First-principles data

Crystal; Space group; System; Functional; Remark; Net moment [μB per atom]; lab value
TiVCrN₃; P3m1; same cell size and shape as TiVMoN₃; GGA-PBE; -; 0.42; -
CdMnS₂; P3m1; -; HSE03; not the ground state; 1.25; -
NaLaMn2F8; I422; -; r²SCAN; -; 0.00; -
FeCo₂S₄; C2/m; same cell size and shape as FeCo₂Se₄; GGA-PBE; -; 0.47; -
YCo₃As₃; Ama2; -; GGA-PBE; -; 0.00; -
Fe₃Ni; Pm3̄m; same cell size and shape as Fe₃Pt; GGA-PBE; doubtful; 2.25; -
FeCr₂Ge₂O₈; P2₁/c; -; PBE+U; -; 0.15; -
YMn₆Sn₆ (Y166); P6/mmm; -; GGA-PBEsol; -; 0.95; -
RbNiMn₃O₈; C2/m; -; PBE+U; -; 0.77; -
FeAlO₃; R32; under 4 GPa; r²SCAN; -; 0.00; FeAlO3 (orthorhombic, Pna21) at ambient pressure: saturation moment per atom 0.08 μB (powder, approximate, spontaneous magnetization per Fe)
SbVS₄; P6₃/mmc; same cell size and shape as SbVSe₄; vdW-DF-C09; -; 0.17; -
EuZn₃; Fm3̄m; -; GGA-PBEsol; -; 1.69; -
PdCoOTe; R3m; same cell size and shape as PdCoOSe; GGA-PBE; -; 0.55; -
VSnS₄; P2/m; under biaxial strain of +1.5% in the (100) plane; DFT-LDA; -; 0.12; -
RuCo; R-3m; -; r²SCAN; not the ground state; 1.05; -
Ca₂AsVO₆; I4/m; -; DFT-LDA; -; 0.00; -
Sc2RuBiO6; R3; -; GGA-PBE; -; 0.10; -
Pd₂CoAl; P3m1; under 2.5 GPa; SCAN; -; 0.47; -
Pb5HfCr4O15; Cmm2; -; r²SCAN; -; 0.00; -
EuZrS2F2; P4mm; -; GGA-PBEsol; -; 1.11; -
WVS₄; P6̄m2; under biaxial strain of +3% in the (101̄0) plane; HSEsol; -; 0.17; -
MnHg₃; P4/mmm; -; GGA-PBEsol; -; 0.00; -
cubic dipotassium hexabromorhenate; -; -; AM05; not the ground state; 0.33; -
MnTi2SnO6; R3; +2% biaxial strain in the (0001) plane, other dimensions held; DFT-LDA; -; 0.50; -
EuPtGa4; P21/m; -; PBE+U; -; 0.00; -
RbV₃O₆F; R3̄; -; PBE+U; -; 0.27; -
HgMnTe₂; P4̄m2; -; WC; not the ground state; 1.24; -
LiFe6SnGe3; R3m; -2.4% biaxial strain in the (0001) plane, other dimensions held; MS2; -; 0.82; -
CoNiCu; Imm2; -; GGA-PBEsol; -; 0.75; -
MnFePtCo5; Pmmm; -1% uniaxial strain along [010]; SCAN; -; 2.00; -
Cr₄S₃OBr₄; -; free-standing 2D crystal, biaxial strain ε∥ = +2%; HSE03; -; 1.00; -
Mn₄CP₂; P6̄2m; -; GGA-PBE; -; 1.02; -